DFT results

| crystal | system | theory | remark | electron-impact ionisation rate coefficient for Maxwellian electrons at kT = 2 eV [m³/s] | electron-impact ionisation rate coefficient for Maxwellian electrons at kT = 3 eV [m³/s] | electron-impact ionisation rate coefficient for Maxwellian electrons at kT = 5 eV [m³/s] | electron-impact ionisation rate coefficient for Maxwellian electrons at kT = 10 eV [m³/s] |
|---|---|---|---|---|---|---|---|
| gaseous AgO | name: silver monoxide | binary-encounter-Bethe (BEB) theory on Hartree-Fock orbitals with an ωB97M-V threshold | not checked against measurements; Hartree-Fock's electronic state may differ from DFT's | 1.7e-16 | 1.3e-15 | 8.1e-15 | 4.2e-14 |
| gaseous InCl2(OH2) | name: aquadichloroindium | binary-encounter-Bethe (BEB) theory on Hartree-Fock orbitals with an ωB97M-V threshold | not checked against measurements | 3.5e-16 | 2.7e-15 | 1.7e-14 | 8.7e-14 |
| gaseous NbO2F | name: fluorodioxoniobium | binary-encounter-Bethe (BEB) theory on Hartree-Fock orbitals with an ωB97M-V threshold | not checked against measurements; Hartree-Fock's electronic state may differ from DFT's | 6.5e-17 | 7.3e-16 | 6.2e-15 | 3.9e-14 |
| gaseous ScCp | name: (cyclopentadienyl)scandium | binary-encounter-Bethe (BEB) theory on Hartree-Fock orbitals with an ωB97M-V threshold | not checked against measurements; Hartree-Fock's electronic state may differ from DFT's | 3.8e-15 | 1.4e-14 | 4.7e-14 | 1.5e-13 |